Formula  Space group  Case  Method  Result
Mg$_{2}$P$_{4}$SiSn  I$\bar{4}$, No. 82  (100) face, 14.5 Å film  r²SCAN+rVV10  electron affinity (EA) 3.76 eV
InN$_{3}$Sc$_{2}$  Cmcm, No. 63  (001) face, 4.5 Å film  HSE  computed min. direct gap 2.507 eV